First-principles data

As-terminated In0.5Ga0.5As(001) capped with Al2O3, As dangling bond (backed by one Al, one Ga and one In) with added OH (charge 0; 0.6 Å into the In0.5Ga0.5As from the interface; nearest its centre are O at 0.6 Å, H at 1.1 Å and As at 1.5 Å) in a stack
functional: PBEsol on HSE06 geometries
remark: atoms' shifts narrowly missed their lab check; one small model of the interface; the alloy is an ordered stand-in
initial-state As 3d binding-energy shift caused by the defect (one atom 3.4 Å from the defect's centre): 0.07 eV
initial-state In 3d binding-energy shift caused by the defect (one atom 3.6 Å from the defect's centre): -0.16 eV
initial-state As 3d binding-energy shift caused by the defect (one atom 3.7 Å from the defect's centre): 0.08 eV
initial-state Al 2p binding-energy shift caused by the defect (one atom 3.8 Å from the defect's centre): -0.02 eV
initial-state O 1s binding-energy shift caused by the defect (one atom 3.8 Å from the defect's centre): -0.02 eV
initial-state As 3d binding-energy shift caused by the defect (one atom 3.9 Å from the defect's centre): 0.09 eV